DFT results

With r2SCAN, we obtain for LuFe2 (P63/mmc) a B_0 of 97 GPa.